DFT results

Within AFQMC on cohesion (against r2SCAN), Mg3WN4 (magnesium tungsten nitride) [No. 31] is found to have a ΔE_coh (AFQMC − DFT) of 0.03 eV atom⁻¹.